Computed values

GGA-PBEsol gives a single Zr adatom at a close-packed step on vicinal Ta(110) a dNN(Ta) at the step foot of 2.76 angstrom, a net Bader charge at the bottom of the step of 0.54 e and a Hirshfeld spin moment, absolute value, at the step's foot of 0.00 Bohr magnetons.